DFT results

ISeY (#59) (biaxially strained by -2% in the (001) plane) was studied in sX-LDA, where its theoretical minimum direct band gap equals 2.509 eV, its E_strained − E_unstrained equals 7.451 meV atom⁻¹ and its average of the two in-plane principal stresses (tension taken as positive) equals -1.773 GPa.
SrPd2In (P63/mmc) (-1% uniaxial strain along [11-20]) was studied in PET-OMat-S (machine-learned potential), where its minimum optical phonon frequency ω_min at the Γ point (imaginary modes negative) equals 37.58 cm⁻¹.
CO2V6 (#162) was studied in MACE-MPA-0 (machine-learned potential), where its mean atomic volume equals 13.3 Å³ per atom.
Within WC, AuCuIn4Sc6 (#139) is found to have a DOS within ~0.4 eV of EF of 0.849 states/eV per atom.